{"compound": "Na2ZnSiO4", "space_group": "Pc", "method": "r²SCAN", "mean Bader charge (Na) [e]": 0.88, "mean Bader charge (Zn) [e]": 1.31, "mean Bader charge (Si) [e]": 3.30, "mean Bader charge (O) [e]": -1.59}
{"compound": "Cd2RhO4", "space_group": "Pbam", "method": "r²SCAN", "volume [Å³/atom]": 12.0}
{"compound": "Ta3IrAl2C", "space_group": "Fd-3m", "method": "r²SCAN", "interband ε2 (3 eV)": 15, "interband ε2 (5 eV)": 7.9}
{"compound": "LaMgZn10", "space_group": "Pmmm", "method": "r²SCAN", "absorption of a small sphere in water (400 to 700 nm) [μm²/μm³]": 11, "absorption of a small sphere in water (700 to 1350 nm) [μm²/μm³]": 3.6}
{"compound": "Ca2Ni", "space_group": "Pnma", "method": "r2SCAN+rVV10", "elastic constant (C44) [GPa]": 6.7, "elastic constant (C55) [GPa]": 15.3, "elastic constant (C66) [GPa]": 22.7}
{"compound": "kurgantaite (SrCaB5O9Cl·H2O)", "method": "r²SCAN", "electrons per atom (filled shells, H 1s)": 0.4, "band centre from the valence band top (filled shells, H 1s) [eV]": -7.19, "electrons per atom (filled shells, B 2p)": 1.1, "band centre from the valence band top (filled shells, B 2p) [eV]": -5.15, "electrons per atom (filled shells, O 2p)": 5.0, "band centre from the valence band top (filled shells, O 2p) [eV]": -3.14}
{"compound": "RbKCo2Br6", "space_group": "C2/c", "method": "r2SCAN+U+rVV10", "quadrupole coupling size (K) [MHz]": 0.919, "highest NQR line (K) [MHz]": 0.461, "field gradient Vzz (Co) [×10²¹ V/m²]": 0.43, "field gradient's asymmetry (Co)": 0.30, "quadrupole coupling size (Co) [MHz]": 4.38, "highest NQR line (Co) [MHz]": 0.931}
{"compound": "Ta3Nb4Mo", "space_group": "P4/mmm", "method": "r²SCAN", "remark": "metallic, and in good metals electrons carry most of the heat", "bulk over shear modulus": 4.06, "longitudinal sound speed [km/s]": 4.67, "transverse sound speed [km/s]": 2.01, "mean sound speed [km/s]": 2.27, "Debye temperature [K]": 260, "minimum lattice thermal conductivity [W/(m K)]": 0.71}
{"compound": "Ba3AuIn", "space_group": "Fmmm", "method": "r²SCAN", "remark": "metallic, and in good metals electrons carry most of the heat", "bulk over shear modulus": 2.28, "longitudinal sound speed [km/s]": 2.52, "transverse sound speed [km/s]": 1.32, "mean sound speed [km/s]": 1.48, "Debye temperature [K]": 131, "minimum lattice thermal conductivity [W/(m K)]": 0.25}
{"compound": "C5H4CuN2O4", "space_group": "P21/c", "method": "r2SCAN+rVV10 shifted to the HSE06 gap", "refractive index at 589 nm (nearly perpendicular to the ab plane)": 1.56, "refractive index at 589 nm (at 6° from a)": 1.72, "refractive index at 589 nm (along b)": 1.83}
{"compound": "Mn4CoRu", "space_group": "Cmmm", "system": "ruthenium-99 Mössbauer spectra", "method": "r²SCAN", "isomer shift against Ru metal (Ru) [mm/s]": -0.03, "quadrupole coupling (Ru) [mm/s]": 0.13, "field gradient Vzz (Ru) [×10²¹ V/m²]": 1.67, "field gradient's asymmetry (Ru)": 0.74}
{"compound": "LiCa2Si3", "space_group": "Pnnm", "method": "r²SCAN", "permittivity at 633 nm (ε1)": 11, "permittivity at 633 nm (ε2)": 13}
{"compound": "TiVCr", "space_group": "Cmcm", "method": "r²SCAN", "electrons per atom (filled shells, Ti 3d)": 2.9, "band centre from the Fermi level (filled shells, Ti 3d) [eV]": -1.53, "electrons per atom (filled shells, V 3d)": 4.0, "band centre from the Fermi level (filled shells, V 3d) [eV]": -1.38, "electrons per atom (filled shells, Cr 3d)": 5.2, "band centre from the Fermi level (filled shells, Cr 3d) [eV]": -1.60}
{"compound": "Sc5Ga", "space_group": "Cmmm", "method": "r²SCAN", "states at the Fermi level per eV per atom of its element (Sc 3d)": 0.57, "states at the Fermi level per eV per atom of its element (Ga 4s)": 0.006, "states at the Fermi level per eV per atom of its element (Ga 4p)": 0.13}
{"compound": "UCm3O7", "space_group": "Cmcm", "method": "r2SCAN+U", "electrons per atom (filled shells, U 6d)": 1.6, "band centre from the valence band top (filled shells, U 6d) [eV]": -4.43, "electrons per atom (filled shells, U 5f)": 2.6, "band centre from the valence band top (filled shells, U 5f) [eV]": -1.69, "electrons per atom (filled shells, Cm 6d)": 1.1, "band centre from the valence band top (filled shells, Cm 6d) [eV]": -3.38}
{"compound": "BaOs(PO4)2", "space_group": "C2/m", "method": "r²SCAN", "nearest neighbours (P–O) [Å]": 1.51, "nearest neighbours (Os–O) [Å]": 1.96, "nearest neighbours (Ba–O) [Å]": 2.78}